DFT results

otherwise clean InAs(110) surface, reaction C2H5* → C2H5(g) (desorption of a radical) at a surface In atom, a neighbouring As bears nothing, 1.57 nm² cell; r2SCAN+rVV10; length of the In-C bond before it breaks: 2.18 Å